AM05 predicts that F_O (next to 1 Ti) in BaPbTi2O6 (space group I4mm) (1 in 18) (remark: doubtful: it includes the strain energy of another functional's geometry) has a ΔE_sub of -0.91 eV.

SevenNet-0+D3(BJ) (machine-learned potential) predicts that Te_As in In2AlP2As (space group P3m1) (1 in 4) has a ΔE_sub of 0.19 eV.

MACE-MPA-0 (machine-learned potential) gives I_Se (site 2 of 3) in Mg2Hg2TeSe3 (space group R3m) (1 in 12) a ΔE_sub of 0.16 eV.

PBEsol predicts that S substituting for Ge (site 5 of 5) in SiGe (space group Cm) (1 in 15) has a ΔE_sub of 1.24 eV.

r2SCAN+D3(BJ) predicts that P_Te (site 2 of 3) in Sb2TeSe (space group P3m1) (1 in 9) (remark: doubtful: it includes the strain energy of another functional's geometry) has a ΔE_sub of 0.74 eV.

LDA gives P_S (site 1 of 3) in Mo2S3Se (space group P-3m1) (1 in 18) (remark: doubtful: it includes the strain energy of another functional's geometry) a ΔE_sub of 1.83 eV.

MACE-MPA-0 (machine-learned potential) gives Ge_Al (site 3 of 4) in Al4TeSeS2 (space group P3m1) (1 in 16) (remark: doubtful: it includes the strain energy of another functional's geometry) a ΔE_sub of 0.54 eV.

PBEsol gives Si_C in Ti4GaAlC2 (space group P-6m2) (1 in 8) a ΔE_sub of 3.55 eV.

MACE-MPA-0 (machine-learned potential) predicts that Sb_Te (next to 1 Cd and 3 Mg) in CdMgTe2 (space group P3m1) (1 in 18) has a ΔE_sub of 1.40 eV.

vdW-DF-cx predicts that O_N (next to 2 In and 4 Sc) in YSc2InN4 (space group P4/mmm) (1 in 16) (remark: doubtful: it includes the strain energy of another functional's geometry) has a ΔE_sub of -2.58 eV.

r²SCAN gives Li substituting for Ni in ZnNi3O4 (space group R-3m) (1 in 12) (remark: doubtful: it includes the strain energy of another functional's geometry) a ΔE_sub of -1.26 eV.

PET-OMat-S (machine-learned potential) gives Y substituting for Ba in ThCr2Si2-type BaPd2As2 (space group I4/mmm) (1 in 5) a ΔE_sub of -0.27 eV.

SevenNet-l3i5 (machine-learned potential) gives W_Ti in TiCoGa5 (space group P4/mmm) (1 in 4) a ΔE_sub of 2.30 eV.

PBE predicts that As_Te (next to 3 W) in WMoTe4 (space group P-6m2) (1 in 16) (remark: doubtful: it includes the strain energy of another functional's geometry) has a ΔE_sub of 0.63 eV.

PBE+D3(BJ) predicts that Sb substituting for Nb in NbMoS2Se2 (space group P-6m2) (1 in 4) has a ΔE_sub of 4.32 eV.

rVV10 gives I substituting for Te (site 3 of 7) in GeSc2Sb2Te7 (space group P3m1) (1 in 21) a ΔE_sub of -0.35 eV.

r²SCAN predicts that Ta_Nb (6-fold site) in Nb3B2 (space group P4/mbm) (1 in 18) has a ΔE_sub of -0.01 eV.

PET-MAD-S 1.6 (machine-learned potential) predicts that Bi_Pb (next to 2 Se and 4 Te) in Pb2Sn4Se3Te3 (space group P2/m) (1 in 4) has a ΔE_sub of 0.79 eV.

PBEsol gives Sn_In in Au3AgIn (space group P3m1) (1 in 6) (remark: doubtful: it includes the strain energy of another functional's geometry) a ΔE_sub of 0.14 eV.

MACE-MPA-0+D3(BJ) (machine-learned potential) predicts that Bi substituting for Sn (site 2 of 2) in TiSn3Se8 (space group P-3m1) (1 in 9) has a ΔE_sub of 0.77 eV.

revPBE+D3(BJ) predicts that Sn substituting for Al (site 1 of 3) in GaAl2P3 (space group C222) (1 in 8) (remark: doubtful: it includes the strain energy of another functional's geometry) has a ΔE_sub of 2.09 eV.

PBE gives Sc_Hf (site 1 of 2) in Hf3ZrO8 (space group Pmm2) (1 in 6) (remark: doubtful: it includes the strain energy of another functional's geometry) a ΔE_sub of 2.93 eV.

r²SCAN gives Al_Ti in Pb3ZrTi2O9 (space group Cmm2) (1 in 4) a ΔE_sub of 3.07 eV.

PBE+D3(BJ) gives P_Te in Ga4TeSe2S (space group P3m1) (1 in 4) a ΔE_sub of 0.60 eV.

PBEsol predicts that Sn_Ga in InGa3Sb4 (space group P-43m) (1 in 12) (remark: doubtful) has a ΔE_sub of 0.71 eV.

revTPSS predicts that S_N in In3NAs2 (space group P3m1) (1 in 4) (remark: doubtful: it includes the strain energy of another functional's geometry) has a ΔE_sub of -2.73 eV.

PET-OMat-S (machine-learned potential) gives As_Te (site 2 of 5) in SnGeSb2Te5 (space group Cm) (1 in 20) a ΔE_sub of 0.87 eV.

r²SCAN gives Mo_Nb (next to 6 S) in NbSSe (space group P-6m2) (1 in 8) (remark: doubtful: it includes the strain energy of another functional's geometry) a ΔE_sub of 0.76 eV.

PET-OMAD-S (machine-learned potential) gives Ga_Al (site 2 of 4) in TiTaAl4 (space group Amm2) (1 in 24) a ΔE_sub of -0.06 eV.

r²SCAN gives Nb substituting for W in WMoN2 (space group P-3m1) (1 in 9) a ΔE_sub of -1.81 eV.

PBEsol+D3(BJ) gives In_Ga in CuAu-I-type Ga2SbAs (1 in 16) (remark: doubtful: it includes the strain energy of another functional's geometry) a ΔE_sub of 0.30 eV.

PET-OMat-S (machine-learned potential) gives N_S (site 3 of 5) in CdHg5S5Se (space group P3m1) (1 in 15) a ΔE_sub of 3.32 eV.